Computed values

Crystal & Space group & System & Method & Result \\
\hline
Ta$_{0.5}$Ti$_{1.5}$AlC & P6$_{3}$/mmc, #194 & random solid solution & r2SCAN meta-GGA & average Ta–C bond length 2.14 angstrom; average Ti–C bond length 2.12 angstrom \\
ZnSn0.25Ge0.75P2 & I-42d & random alloy & r2SCAN meta-GGA & average Sn–P bond length 2.50 angstrom; average Ge–P bond length 2.34 angstrom \\